| Crystal | Symmetry | System | Theory | Remark | Result |
|---|---|---|---|---|---|
| tetragonal Zn$_{4}$Pt$_{2}$La(100) surface | P4$_{2}$/mnm, #136 | 11.3 Å thin film | WC | doubtful | electronic DOS in a window of about ±0.2 eV centered on the Fermi energy 0.574 states/eV per atom |
| orthorhombic Cu$_{2}$Co$_{2}$AlTa | Imm2, #44 | - | SCAN | doubtful: it includes the strain energy of another functional's geometry | enthalpy of mixing ΔH$_{mix}$ from the F$\bar{4}$3m end members TaAlCo$_{4}$ and TaAlCu$_{4}$ -15.15 meV/atom |
| monoclinic Zr$_{5}$Hf$_{2}$C$_{3}$N$_{4}$ | Cm, #8 | neutral carbon-on-nitrogen antisite ($\mathrm{C_{N}}$) (site 3 of 4), supercell size: 42 atoms | DFT-HSE06 | - | electronic DOS in a window of about ±0.4 eV centered on the Fermi energy 0.186 states/eV per atom |
| HfScMn4Al8 | P4/mmm | - | rVV10 | - | shear sound speed (polycrystalline) 3.825 km/s; θ$_{D}$^el 510.5 K |